Crystal; Symmetry; Theory; Result
ScB2C2; Pbam; DFT (r2SCAN); "⟨q_Bader⟩(Sc) 1.73 e; ⟨q_Bader⟩(B) 1.22 e; ⟨q_Bader⟩(C) -2.08 e"
Ag4IBr3; Pmn21; r²SCAN+rVV10; "⟨q_Bader⟩(Ag) 0.45 e; ⟨q_Bader⟩(I) -0.32 e; ⟨q_Bader⟩(Br) -0.49 e"